the gas-phase reaction CH2CNCCH → CHCNC + CH2 was studied in optB88-vdW//PBE0-D3(BJ) (remark: not checked against measurements), where its reaction enthalpy at 298 K equals 414.0 kJ/mol.
Within ωB97M-V//ωB97X-D3(BJ), the gas-phase silylation reaction ZrF4 + SiH2Cl2 → Zr(SiHCl2)F3 + HF (remark: not checked against measurements; an atom bridges the metal and another atom in the product) is found to have a reaction enthalpy at 298 K of 219.1 kJ/mol, a Gibbs energy of reaction at 100 °C and 1 bar of 218.5 kJ/mol, a Gibbs energy of reaction at 200 °C and 1 bar of 219.0 kJ/mol, a Gibbs energy of reaction at 300 °C and 1 bar of 219.4 kJ/mol and a Gibbs energy of reaction at 400 °C and 1 bar of 219.9 kJ/mol.
the gas-phase Rh(C2H4)(acac) + CH4 oxidative addition yielding RhH(C2H4)(acac)(CH3) (acac: acetylacetonate) was studied in r2SCAN-D4//ωB97X-D3(BJ) (remark: the same calculation in ωB97M-V missed its lab check on transition metals' reaction enthalpies), where its reaction enthalpy at 298 K equals -34.4 kJ/mol.
the gas-phase oxidative addition Ru(chd)(CO)2 + GeH4 → RuH(GeH3)(chd)(CO)2 (chd: 1,3-cyclohexadiene) was studied in PBE0-D3(BJ)//ωB97X-D3(BJ) (remark: the same calculation in ωB97M-V missed its lab check on transition metals' reaction enthalpies; a species has a lower, rearranged form), where its reaction enthalpy at 298 K equals -108.6 kJ/mol.
the gas-phase protolysis RuCl3I + HI → RuCl2I2 + HCl was studied in PBE0-D3(BJ)//ωB97X-D3(BJ) (remark: the same calculation in ωB97M-V missed its lab check on transition metals' reaction enthalpies; a ground state's spin is unsure), where its reaction enthalpy at 298 K equals -40.8 kJ/mol.
Within ωB97M-V//ωB97X-D3(BJ), the gas-phase conversion of RuHCl(CO)3 to RuH2(CO)3 via protonolysis by H2 with release of HCl (remark: this method missed its lab check on transition metals' reaction enthalpies) is found to have a reaction enthalpy at 298 K of 78.9 kJ/mol, a Gibbs energy of reaction at 100 °C and 1 bar of 69.2 kJ/mol, a Gibbs energy of reaction at 200 °C and 1 bar of 66.4 kJ/mol, a Gibbs energy of reaction at 300 °C and 1 bar of 63.9 kJ/mol and a Gibbs energy of reaction at 400 °C and 1 bar of 61.4 kJ/mol.
the gas-phase protolysis Ti(N(CH3)2)2Cl2 + CH3OH → Ti(N(CH3)2)(CH3O)Cl2 + HN(CH3)2 was studied in PW6B95-D3(BJ)//ωB97X-D3(BJ) (remark: the same calculation in ωB97M-V missed its lab check on transition metals' reaction enthalpies), where its reaction enthalpy at 298 K equals -55.9 kJ/mol.
Within PBE0-D3(BJ)//ωB97X-D3(BJ), the gas-phase ligand exchange RhH(CO)4 + Zn(C2H5)2 → Rh(C2H5)(CO)4 + ZnH(C2H5) (remark: not checked against measurements) is found to have a reaction enthalpy at 298 K of 43.6 kJ/mol.
Within PBE0-D3(BJ)//ωB97X-D3(BJ), the vapor-phase ligand metathesis of VCl4 with AlH(CH3)2 giving VHCl3 and Al(CH3)2Cl (remark: not checked against measurements) is found to have a reaction enthalpy at 298 K of -37.4 kJ/mol.
the gas-phase conversion of ZrF4 to ZrBrF3 via protonolysis by HBr with release of HF was studied in r2SCAN-D4//ωB97X-D3(BJ) (remark: the same calculation in ωB97M-V missed its lab check on transition metals' reaction enthalpies), where its reaction enthalpy at 298 K equals 26.8 kJ/mol.
the gas-phase conversion of RhF6 to Rh(CH3CH2O)F5 via protonolysis by CH3CH2OH with release of HF was studied in r2SCAN-D4//ωB97X-D3(BJ) (remark: the same calculation in ωB97M-V missed its lab check on transition metals' reaction enthalpies; spin-contaminated; a ground state's spin is unsure; a species has a lower, rearranged form), where its reaction enthalpy at 298 K equals -74.0 kJ/mol.
the insertion Ta(CH3)3Cl2(g) + SiHCl(g) → Ta(SiHClCH3)(CH3)2Cl2(g) was studied in CCSD(T)//ωB97X-D3(BJ) (remark: the same calculation in ωB97M-V missed its lab check on transition metals' reaction enthalpies), where its reaction enthalpy at 298 K equals -204.3 kJ/mol.
Within PBE0-D3(BJ)//ωB97X-D3(BJ), the gas-phase oxidative addition MoBr4 + H2O → MoH(OH)Br4 (remark: the same calculation in ωB97M-V missed its lab check on transition metals' reaction enthalpies; a species has a lower, rearranged form; the path may end in a higher isomer of the product) is found to have a reaction enthalpy at 298 K of 107.0 kJ/mol.
Within ωB97M-V//ωB97X-D3(BJ), the gas-phase conversion of Hf(CH3O)4 to Hf(CH3O)3(HCOO) via protonolysis by HCOOH with release of CH3OH (remark: this method missed its lab check on transition metals' reaction enthalpies) is found to have a reaction enthalpy at 298 K of -34.1 kJ/mol, a Gibbs energy of reaction at 100 °C and 1 bar of -34.3 kJ/mol, a Gibbs energy of reaction at 200 °C and 1 bar of -35.2 kJ/mol, a Gibbs energy of reaction at 300 °C and 1 bar of -36.2 kJ/mol and a Gibbs energy of reaction at 400 °C and 1 bar of -37.4 kJ/mol.
the gas-phase protolysis Sc(MeCp)3 + HI → Sc(MeCp)2I + MeCpH (MeCpH: 1-methylcyclopentadiene) was studied in r2SCAN-D4//ωB97X-D3(BJ) (remark: the same calculation in ωB97M-V missed its lab check on transition metals' reaction enthalpies), where its reaction enthalpy at 298 K equals -100.6 kJ/mol.
gas-phase SiH2Cl2 activation by NiCl2 through oxidative addition to yield Ni(SiH2Cl)Cl3 was studied in CCSD(T)//ωB97X-D3(BJ) (remark: the same calculation in ωB97M-V missed its lab check on transition metals' reaction enthalpies; a large T1 diagnostic; a species has a lower, rearranged form; an atom bridges the metal and another atom in the product; a species is a high-lying quintet, not what would really form), where its reaction enthalpy at 298 K equals 310.6 kJ/mol.